DFT results

crystal; system; functional; remark; infrared intensity (per cell, field normal to the surface) [km/mol]
α-quartz SiO2(0001) with a geminal silanol density of 9.7 nm⁻²; band of the antisymmetric Si-O stretch of O bonded to two Si (one mode per cell) at the reacting site after the step O-H* + SiMe3(NMe2) → O-SiMe3* + HNMe2, computational cell 1.4 nm² in area; r²SCAN+rVV10; "not checked against measurements; the product may have lower forms"; 220
amorphous Si3N4 with 4.3 NH2 and 4.3 NH per nm²; "band of the C-H stretch of CH3 bonded to N (the 3rd highest in wavenumber of 3 such; one mode per cell) at the reacting site after the step N-H* + Hf(NMe2)4 → N-Hf(NMe2)3* + HNMe2, 1.2 nm² cell"; DFT (PBEsol); "not checked against measurements; one small patch, and a learned potential made the glass; the product may have lower forms"; 0.1
adsorbate-free Si(001)-(2x1); band of the rock of SiH3 bonded to Si (one mode per cell) at the reacting site after the step Si2H6(g) → Si2H5* + H* (at the two atoms of one dimer (bare Si and bare C)), computational cell 2.4 nm² in area; DFT (PBEsol); "not checked against measurements; the product may have lower forms"; 5.4